PET-OMAD-S (machine-learned potential) gives LiAuSe in Cmcm, orthorhombic a ΔE<sub>f</sub> of -0.57 eV per atom.
PBEsol predicts that L12 CoPt<sub>3</sub> has a ΔE<sub>f</sub> of -0.05 eV per atom.
r²SCAN predicts that Fe6SiGe in Pm-3 (1 + 1 superlattice) has a ΔE<sub>f</sub> of -0.14 eV per atom.
PBEsol gives ScGaGeTe in P2/m, monoclinic (1 + 1 superlattice) a ΔE<sub>f</sub> of -0.46 eV per atom.